Calculated properties

At the HSE06 level, AgPSe3 (space group C2/m) shows a calculated least direct gap of 1.73 eV and a calculated band gap with spin-orbit coupling of 1.52 eV.
According to r²SCAN+rVV10, C<sub>12</sub>H<sub>18</sub>N<sub>4</sub>O (space group P-1, no. 2) has a calculated least direct gap of 4.88 eV.
At the HSE06 level, CdPbAgO<sub>4</sub> (space group Imma, no. 74) shows a calculated least direct gap of 0.82 eV.
At the HSE06 level, K2GaAs2 (space group P21/c) shows a calculated least direct gap of 1.91 eV and a calculated band gap with spin-orbit coupling of 1.81 eV.
According to r²SCAN+rVV10, HfSc<sub>2</sub>Cs<sub>2</sub>Se<sub>6</sub> (space group C2/m, no. 12) has a calculated least direct gap of 2.20 eV and a calculated band gap with spin-orbit coupling of 1.34 eV.
According to HSE06, NpCrIn<sub>2</sub>O<sub>8</sub> (space group Cmmm, no. 65) has a calculated least direct gap of 2.49 eV.
According to HSE06, Al<sub>2</sub>GaBiO<sub>6</sub> (space group C2/c, no. 15) has a calculated least direct gap of 4.14 eV, a calculated band gap with spin-orbit coupling of 3.55 eV and a calculated least direct gap with spin-orbit coupling of 3.61 eV.
As measured, Cu2HgSnSe4 (stannite, I-42m) has a band gap of 0.17 eV (300 K, direct). As measured, Cu2HgSnSe4 (tetragonal, I-42m) has a band gap of 0.17 eV. At the HSE06 level, Cu2HgSnSe4 (space group Pmn21) shows a calculated least direct gap of 0.34 eV, a calculated band gap with spin-orbit coupling of 0.27 eV and a calculated least direct gap with spin-orbit coupling of 0.27 eV.
According to HSE06, CrCs<sub>5</sub>Cl<sub>8</sub> (space group Cmmm, no. 65) has a calculated least direct gap of 4.32 eV.
According to r²SCAN+rVV10, Ba6AsP2N (space group P21/c) has a calculated least direct gap of 0.83 eV.
At the HSE06 level, TlPu(AsO4)2 (space group C2/m) shows a calculated least direct gap of 1.94 eV.
At the HSE06 level, CeCaLiCl<sub>6</sub> (space group P-31c, no. 163) shows a calculated least direct gap of 4.81 eV.